LaPrSc2Pt4Ge4 (C2/m) by DFT-PBEsol → mean distance from La to its 14 nearest neighbours 3.292 Å, mean distance from Pr to its 14 nearest neighbours 3.278 Å